{"compound": "HfTa₂", "space_group": "No. 227", "method": "WC", "mean atomic volume [A^3/atom]": 19}
{"compound": "tetragonal zirconium oxysulfide", "space_group": "No. 129", "system": "ε_biax = +2% in the (001) plane", "method": "DFT (PBE)", "lowest zone-center optical phonon frequency (negative if imaginary) [cm⁻¹]": 154.3}
{"compound": "LaAu₂Si₂", "space_group": "No. 139", "system": "-1.5% (001) biaxial strain, out-of-plane dimension fixed", "method": "r2SCAN meta-GGA", "average nearest-neighbor distance [Å]": 2.614, "minimum first-shell distance around Au [Å]": 2.562, "maximum distance from Au to its first-shell neighbors [Å]": 2.562}
{"compound": "IrPdSi2", "space_group": "Pmn21", "method": "DFT-LDA", "mean atomic volume [A^3/atom]": 14}
{"compound": "IrCo₂Ga₃", "space_group": "No. 123", "system": "at 9 GPa", "method": "PET-OMat-S (machine-learned potential)", "mean atomic volume [A^3/atom]": 12}
{"compound": "Ru₂FeV", "space_group": "No. 225", "method": "WC", "average DOS within approximately ±0.2 eV of the Fermi level [states/eV per atom]": 0.979, "average Fermi velocity [10⁵ m/s]": 3.078, "DOS spin polarization near E_F [%]": -8.22, "largest on-site spin moment [μB]": 2.892}
{"compound": "ScInN₂", "space_group": "No. 123", "method": "DFT (PBEsol)", "mean atomic volume [A^3/atom]": 12}
{"compound": "LaScB₂O₆", "space_group": "No. 148", "method": "r2SCAN meta-GGA", "calculated E_gap [eV]": 5.3}
{"compound": "ZrMo₃Fe₃Ge₆", "space_group": "No. 35", "method": "revTPSS", "remark": "not the ground state", "net spin moment [μB per atom]": 0.6}
{"compound": "α-tin monoxide", "space_group": "No. 129", "method": "r²SCAN+D3(BJ)", "calculated density [g/cm³]": 6.494, "average nearest-neighbor distance [Å]": 2.217, "cell parameter a [Å]": 3.795, "c lattice constant [Å]": 4.783, "shortest interatomic distance involving Sn [Å]": 2.217, "experiment": "density 6.45 g/cm³ (tetragonal, 298 K), a = 3.796 Å (litharge type (B10))"}
{"compound": "titanium monosilicide (TiSi)", "space_group": "No. 65", "method": "PET-OMat-S (machine-learned potential)", "remark": "without LO-TO splitting", "highest-frequency Γ mode without LO–TO splitting [cm⁻¹]": 369}
{"compound": "W₂S₃Se", "space_group": "No. 156", "method": "GFN1-xTB (tight binding)", "mean atomic volume [A^3/atom]": 17}
{"compound": "Ba₃RhFeO₆", "space_group": "No. 167", "method": "PBE+U", "cell parameter a [Å]": 10.17, "c lattice constant [Å]": 11.30}
{"compound": "Al3PAs2", "space_group": "I-4m2", "system": "+0.75% uniaxial strain along [100]", "method": "DFT-LDA", "strain energy per atom [meV/atom]": 0.411, "σ (uniaxial, tension positive) [GPa]": 0.854}
{"compound": "MgCdNi₄O₈", "space_group": "No. 216", "method": "DFT-LDA", "calculated density [g/cm³]": 5.944, "average nearest-neighbor distance [Å]": 1.937, "cell parameter a [Å]": 8.234, "⟨d_NN⟩ (Mg site, 4-fold coordination) [Å]": 1.983}
{"compound": "Bi₃Te₂Se", "space_group": "No. 156", "system": "-2.4% (0001) biaxial strain, out-of-plane dimension fixed", "method": "DFT-LDA", "remark": "doubtful: the gap is so narrow that the bands may be crossed or inverted", "calculated E_gap [eV]": 0.1}